Simulation summary

formula & space group & case & method & remark & result \\
\hline
Sn₂Zn₂As₃P & C2 & point defect Sb_{Sn} & DFT-HSE06 & - & charge-state transition level (+1/0) referenced to the VBM 0.97 eV; charge-state transition level (+1/0) under the CBM 0.00 eV \\
alpha-Ta₂C & P-3m1 & dilute point defect O_{C} & DFT-r2SCAN & with a chemical potential of -2.09 eV for the replaced atom & heat of solution ΔH_sol from the pure element -3.34 eV \\
Mg₃SrSiN₄ & I4₁/a & point defect V_{N}, 16f site at (0.05, 0.08, 0.2) & DFT-HSE06 & further charges may be stable & charge-state transition level (+3/+2) referenced to the VBM 0.46 eV; charge-state transition level (+3/+2) under the CBM 3.30 eV; charge-state transition level (+2/+1) referenced to the VBM 0.96 eV; charge-state transition level (+2/+1) under the CBM 2.81 eV; charge-state transition level (+1/0) referenced to the VBM 3.41 eV; charge-state transition level (+1/0) under the CBM 0.35 eV \\
zircon-type HfSiO₄ & - & Kᵢ migration, q=+1 & DFT-HSE06 & - & E_mig along [0 0 1] 0.03 eV \\